Calculated properties

Crystal; Space group; Case; Functional; Result
PdTeSe; P3m1; (11-20) surface, 5.9 Å film; DFT-PBEsol; mean density of states in a window of roughly ±0.2 eV centred on EF 0.300 states/eV per atom
AlB2-type ZrB2; -; neutral missing Zr atom, 24-atom cell; WC; mean density of states in a window of roughly ±0.4 eV centred on EF 0.188 states/eV per atom
ordered W0.5Mo0.5O2; Cm, #8; sheet, 2 layers; HSE06@PBE; calculated electronic band gap 1.76 eV
RuNi(10-10) surface; R-3m, #166; 5.2 Å film; DFT-PBEsol; E_vac − EF 4.85 eV